Task: estimate the PBEsol ΔSCF on r2SCAN+rVV10 geometries result for a surface Ta atom (bonded to 10 Ta, and to 2 C and W of the adsorbate; 0.1 Å above the adsorbate-free surface's top heavy atom) beside reacted W(CO)6 (split into C5O5W (on Ta) and CO (on Ta)) on bare Ta(110) (coverage 0.81 per nm²) (remark: its lab check passed, but had no case like this; other products may be lower).
Answer: EB(Ta 4f7/2) (EF = 0, calibrated to one experimental line) 22.25 eV and Ta 4f7/2 relative binding energy (substrate line set to zero) 0.68 eV

Q: What does r2SCAN ΔSCF on r2SCAN+rVV10 geometries give for a surface Ta atom (bonded to 5 N, and to S of the adsorbate; 0.6 Å below the adsorbate-free surface's top heavy atom) beside intact adsorbed BuSH on bare cubic TaN(100), distorted (coverage 0.65 per nm²) (remark: its lab check passed, but had no case like this; the thin slab distorts; the surface is metastable, as it has a lower form; the slab is probably too thin, so it may be 0.4 eV off; its calibration, in a metal, may not carry over)?
A: The EB(Ta 4f7/2) (EF = 0, calibrated to one experimental line) is 23.83 eV.